Calculations on NiMn4O8 (C2/m) with HSE06 yield a calculated minimum direct band gap of 3.12 eV.

Calculations on RbAuF6 (R-3) with HSE06 yield a calculated minimum direct band gap of 4.52 eV, a calculated band-gap energy (incl. SOC) of 4.48 eV and a calculated lowest direct energy gap with spin–orbit effects of 4.50 eV.

Calculations on C10H8Br4N2Pt (Pc) with HSE06 yield a calculated minimum direct band gap of 3.11 eV, a calculated band-gap energy (incl. SOC) of 2.98 eV and a calculated lowest direct energy gap with spin–orbit effects of 3.07 eV.

With HSE06, we obtain for KPbP (P63mc) a calculated minimum direct band gap of 1.03 eV, a calculated band-gap energy (incl. SOC) of 0.86 eV and a calculated lowest direct energy gap with spin–orbit effects of 0.95 eV.

With r2SCAN+rVV10, we obtain for AcMg3Sb3 (R-3) a calculated minimum direct band gap of 1.67 eV and a calculated band-gap energy (incl. SOC) of 1.01 eV.

With HSE06, we obtain for Rb3Li2NpCl9 (P-3m1) a calculated minimum direct band gap of 3.08 eV.

Calculations on CuTcO4Br (C2/m) with r2SCAN+U yield a calculated minimum direct band gap of 0.65 eV.

Calculations on LiCmTiO4 (P4/nmm) with HSE06 yield a calculated minimum direct band gap of 3.34 eV and a calculated band-gap energy (incl. SOC) of 3.02 eV.

With HSE06, we obtain for Ag2Cd3(P2O7)2 (P-1) a calculated minimum direct band gap of 3.89 eV and a calculated band-gap energy (incl. SOC) of 3.66 eV.

Calculations on SrRhF6 (R-3) with r²SCAN yield a calculated minimum direct band gap of 0.51 eV.

With HSE06, we obtain for Sr4Cu2O7 (P21/c) a calculated minimum direct band gap of 2.32 eV and a calculated band-gap energy (incl. SOC) of 2.16 eV.

Calculations on Hf2ON2 (P1) with HSE06 yield a calculated minimum direct band gap of 3.17 eV, a calculated band-gap energy (incl. SOC) of 3.05 eV and a calculated lowest direct energy gap with spin–orbit effects of 3.17 eV.

Calculations on CeZnPO (R-3m) with HSE06 yield a calculated minimum direct band gap of 2.09 eV.

Calculations on Sr2GaRhO5 (Cmc21) with HSE06 yield a calculated minimum direct band gap of 3.07 eV and a calculated band-gap energy (incl. SOC) of 3.04 eV.

Calculations on Li3Cr3GeO8 (R-3m) with HSE06 yield a calculated minimum direct band gap of 5.05 eV.

With HSE06, we obtain for SbP4O12 (P21) a calculated minimum direct band gap of 1.33 eV and a calculated band-gap energy (incl. SOC) of 1.26 eV.